When AgAl [P-6m2] (+2.4% uniaxial strain along [0001], other dimensions held) is calculated with PBE, the lowest optical phonon at the zone centre (negative if imaginary) is 113.2 cm⁻¹. When Zr2CaSr2O7 [No. 107] is calculated with SevenNet-0 (machine-learned potential), the lowest optical phonon at the zone centre (negative if imaginary) is -131.0 cm⁻¹. We ran LDA on wurtzite cadmium sulfide [No. 186] and found that its lowest optical phonon at the zone centre (negative if imaginary) is 41.59 cm⁻¹. We ran PET-OMat-S (machine-learned potential) on Ru4Co [R-3m] and found that its lowest optical phonon at the zone centre (negative if imaginary) is 87.51 cm⁻¹. We ran PBEsol on 15R-zinc sulfide (at 3 gigapascals) and found that its lowest optical phonon at the zone centre (negative if imaginary) is 46.74 cm⁻¹. We ran PBEsol on lanthanum oxyiodide (LaOI) [No. 129] and found that its lowest optical phonon at the zone centre (negative if imaginary) is 59.06 cm⁻¹, its mean electronic relative permittivity is 4.943, its long-wavelength refractive index (mean over directions) is 2.223 and its birefringence (extraordinary less ordinary index) is -0.169. We ran PET-OMat-S (machine-learned potential) on V3HfO8 [No. 71] and found that its lowest optical phonon at the zone centre (negative if imaginary) is 76.22 cm⁻¹. When rutile tin dioxide [No. 136] (uniaxial strain ε = +1% along [001]) is calculated with LDA, the lowest optical phonon at the zone centre (negative if imaginary) is 55.98 cm⁻¹.